formula & symmetry & system & functional & remark & result \\
\hline
monoclinic zirconium(IV) oxide & P2$_{1}$/c & Sr incorporated on the Zr sublattice paired with N incorporated on the O sublattice & DFT-r2SCAN & - & binding energy E$_{b}$ (energy released on pairing) for (N$_{O}$-Sr$_{Zr}$)$^{3+}$ from N$_{O}^{4+}$ + Sr$_{Zr}^{1-}$ 2.60 eV; binding energy E$_{b}$ (energy released on pairing) for (N$_{O}$-Sr$_{Zr}$)$^{2+}$ from N$_{O}^{4+}$ + Sr$_{Zr}^{2-}$ 2.42 eV; binding energy E$_{b}$ (energy released on pairing) for (N$_{O}$-Sr$_{Zr}$)$^{1-}$ from N$_{O}^{1+}$ + Sr$_{Zr}^{2-}$ 1.01 eV; binding energy E$_{b}$ (energy released on pairing) for (N$_{O}$-Sr$_{Zr}$)$^{3-}$ from N$_{O}^{1-}$ + Sr$_{Zr}^{2-}$ -0.67 eV \\
monoclinic RbBaScSi$_{3}$O$_{9}$ & P2$_{1}$/c & La incorporated on the Ba sublattice, in the growth that favours it most & r2SCAN with HSE06 band edges & further charges may be stable & defect formation energy ΔH$_{D}$,q (q = +1, E$_{F}$ = E$_{V}$) -3.69 eV \\
sillimanite (Al$_{2}$SiO$_{5}$) & Pnma & Ti incorporated on the Al sublattice, site 4c at 0.15 0.25 0.36, in the growth that favours it most & r2SCAN with HSE06 band edges & - & defect formation energy ΔH$_{D}$,q (q = 0, E$_{F}$ = E$_{V}$) 1.16 eV \\
tetragonal CoIrAl$_{2}$ & P4/mmm & - & DFT-r2SCAN & - & principal EFG component V$_{zz}$ at the Co site -0.60 ×10²¹ V/m²; principal EFG component V$_{zz}$ at the Ir site -2.30 ×10²¹ V/m²; η$_{Q}$(Ir) 0.00 \\
rhombohedral Ba$_{6}$IrPd$_{2}$Au & R3 & 193Ir Mössbauer resonance & DFT-r2SCAN & - & Ir quadrupole splitting -0.61 mm/s; principal EFG component V$_{zz}$ at the Ir site -3.95 ×10²¹ V/m²; η$_{Q}$(Ir) 0.00 \\
Sr2CuSi & Amm2 & - & DFT-r2SCAN & - & η$_{Q}$(Cu) 0.06 \\
Co3Ir & P63/mmc & - & r2SCAN+SOC & - & local orbital moment on Ir for spin quantisation along the c axis 0.122 μ_B; Co orbital moment for magnetization along the a axis 0.109 μ_B; Ir orbital moment for magnetization along the a axis 0.115 μ_B \\
tetragonal MgNb$_{2}$Ir$_{2}$ & P4/mbm & - & DFT-r2SCAN & - & principal EFG component V$_{zz}$ at the Ir site -3.25 ×10²¹ V/m²; η$_{Q}$(Ir) 0.48; magnitude of the Ir quadrupole coupling constant 64.2 MHz; position of the highest-frequency peak in the iridium NQR spectrum 33.3 MHz \\
Zr2OsPdSb2 & I-42d & - & DFT-r2SCAN & - & magnitude of the Os quadrupole coupling constant 25.8 MHz; position of the highest-frequency peak in the osmium NQR spectrum 12.9 MHz \\
monoclinic Cu$_{2}$HfTe$_{2}$Se & C2/m & antisite Hf on the Cu sublattice, site 4i at 0.05 0 0.16 & DFT-HSE06 & - & double donor level (2+/1+) above E$_{v}$ 0.03 eV; double donor level (2+/1+) below E$_{c}$ 0.86 eV; donor level (1+/0) above E$_{v}$ 0.57 eV; donor level (1+/0) below E$_{c}$ 0.32 eV \\
orthorhombic LiNb$_{3}$O$_{8}$ (lithium triniobate) & Cmcm & F incorporated on the O sublattice, site 4c at 0 0.92 0.25, in the growth that favours it most & r2SCAN with HSE06 band edges & further charges may be stable & formation energy (E$_{F}$ = E$_{g}$/2) -1.17 eV \\
cinnabar (mercury(II) sulfide) & P3$_{2}$21 & - & r2SCAN+rVV10 & - & square root of the c-axis mean-square displacement (MSD) of Hg at 298 K 0.129 Å; rms displacement of Hg perpendicular to c at 298 K 0.142 Å; square root of the c-axis mean-square displacement (MSD) of S at 298 K 0.122 Å; rms displacement of S perpendicular to c at 298 K 0.127 Å \\
orthorhombic EuB$_{2}$O$_{4}$ (europium(II) metaborate) & Pbcn & at 300 K & DFT-r2SCAN & - & median mean free path of heat carriers 8.5 nm \\
triclinic Ge$_{7}$Si$_{25}$ & P1 & negative charge carriers (e⁻) & HSE06+SOC & - & highest power factor normalised by the relaxation time at 900 K 63 ×10¹⁰ W/(m K² s) \\
monoclinic La(SeO$_{3}$)F & P2$_{1}$/m & negative charge carriers (e⁻) & HSE06+SOC & - & Seebeck coefficient α for a doping density of 1e+18/cm³ at 300 K -653 uV/K; Seebeck coefficient α for a doping density of 1e+19/cm³ at 300 K -456 uV/K; Seebeck coefficient α for a doping density of 1e+20/cm³ at 300 K -262 uV/K; Seebeck coefficient α for a doping density of 1e+21/cm³ at 300 K -102 uV/K \\
Zn4MnSe4S & Imm2 & - & DFT-r2SCAN & - & rms displacement u$_{rms}$ of Zn along [100] at T = 298 K 0.114 Å; r.m.s. amplitude of vibration of zinc parallel to the b axis at 298 K 0.113 Å; square root of the c-axis mean-square displacement (MSD) of Zn at 298 K 0.117 Å; rms displacement u$_{rms}$ of Mn along [100] at T = 298 K 0.115 Å; r.m.s. amplitude of vibration of manganese parallel to the b axis at 298 K 0.116 Å; square root of the c-axis mean-square displacement (MSD) of Mn at 298 K 0.112 Å \\
tetragonal SrNiAuP & P4/nmm & - & DFT-r2SCAN & - & principal EFG component V$_{zz}$ at the Au site 38.3 ×10²¹ V/m²; η$_{Q}$(Au) 0.00; magnitude of the Au quadrupole coupling constant 506 MHz; position of the highest-frequency peak in the gold NQR spectrum 253 MHz \\
beta-gallium sesquioxide & - & oxygen divacancy & DFT-HSE06 & v_O–v_O(+4) is lower with its parts further apart & defect magnetic moment μ in the q = +4 state 0 μ_B \\
tetragonal InIrO$_{4}$ & I4$_{1}$md & - & DFT-r2SCAN & - & principal EFG component V$_{zz}$ at the Ir site 33.9 ×10²¹ V/m²; η$_{Q}$(Ir) 0.24 \\
Sr6GeN2 & C2/m & - & r2SCAN+rVV10 & - & calculated energy gap 0.13 eV \\
BiSbTe3 & P2/m & electrons & r2SCAN+SOC & The undoped crystal's own electrons and holes change the coefficient by 10 μV/K or more up to 10¹⁹ per cm³ at 300 K, up to 10¹⁹ at 600 K and up to 10²⁰ at 900 K, and the second set's often at heavier doping and lower temperature too. Those values, of which some even have their sign reversed, hang on the gap, and on giving electrons and holes the same relaxation time. r2SCAN usually makes a gap too narrow. HSE06 gives these bands a gap of 0.12 eV & highest power factor normalised by the relaxation time at 600 K 22 ×10¹⁰ W/(m K² s); highest power factor normalised by the relaxation time at 900 K 37 ×10¹⁰ W/(m K² s) \\
Cu3GeF8 & C222 & - & DFT-HSE06 & - & largest sphere-integrated Cu moment magnitude 0.51 μ_B \\
1T-TaSe$_{2}$–monolayer ZrNCl interface & - & - & r2SCAN+rVV10 & - & vacuum level (VL) shift due to the added sheet -0.086 eV \\
Sr6InAl & I4/mmm & - & DFT-r2SCAN & - & Fermi-level density of states 0.42 per eV per atom; bare linear specific-heat coefficient γ$_{b}$ 7.84 mJ/(mol K²) \\
tetragonal CrPt$_{9}$Sn$_{2}$ & P4/mmm & - & r2SCAN+SOC & - & local orbital moment on Cr for spin quantisation along the c axis 0.138 μ_B; orbital moment μ$_{L}$ of Cr with magnetisation parallel to [110] 0.128 μ_B \\
Li2C2N8·2H2O & P-1 & at 300 K & r2SCAN+rVV10 & - & median v$_{g}$ of heat-carrying phonons along the direction of lowest κ 1.7 km s⁻¹; median heat-carrier lifetime in the least thermally conductive direction 8.3 ps \\
trigonal Mo$_{2}$SeS$_{3}$ & P3m1 & hole-type charge carriers & HSE06+SOC & - & highest power factor normalised by the relaxation time at 300 K 3.5 ×10¹⁰ W/(m K² s); highest power factor normalised by the relaxation time at 600 K 10 ×10¹⁰ W/(m K² s); highest power factor normalised by the relaxation time at 900 K 22 ×10¹⁰ W/(m K² s) \\
triclinic Tl$_{3}$AuO$_{6}$ & P-1 & 197Au Mössbauer resonance & DFT-r2SCAN & - & Au quadrupole splitting 1.11 mm/s; principal EFG component V$_{zz}$ at the Au site 9.97 ×10²¹ V/m²; η$_{Q}$(Au) 0.53 \\
Tm3Pt2Ga9 & Immm & - & DFT-r2SCAN & - & principal EFG component V$_{zz}$ at the Pt site -1.55 ×10²¹ V/m²; η$_{Q}$(Pt) 0.30 \\
InGaAs$_{2}$ channel with an a-Al$_{0.6}$Sc$_{0.4}$O$_{1.5}$ dielectric & - & - & DFT-r2SCAN & a learned potential made the glass; this method failed its lab check & density ρ of the insulating film 3.272 g/cc; insulator's high-frequency relative permittivity ε$_{∞}$ 3.285 \\
orthorhombic Ba$_{2}$ZnHfS$_{5}$ & Cmc2$_{1}$ & - & r2SCAN+SOC & The undoped crystal's own electrons and holes change the coefficient by 10 μV/K or more up to 10¹⁸ per cm³ at 900 K, and the second set's often at heavier doping and lower temperature too. Those values hang on the gap, and on giving electrons and holes the same relaxation time. r2SCAN usually makes a gap too narrow. HSE06 gives these bands a gap of 1.90 eV & intrinsic S$_{aa}$(600 K) -885 uV/K; undoped b-axis Seebeck coefficient at 600 K 407 uV/K; intrinsic c-axis thermopower at 600 K -438 uV/K \\
orthorhombic ThOs$_{2}$B$_{2}$ & Fddd & - & DFT-r2SCAN & - & magnitude of the Os quadrupole coupling constant 685 MHz; position of the highest-frequency peak in the osmium NQR spectrum 346 MHz \\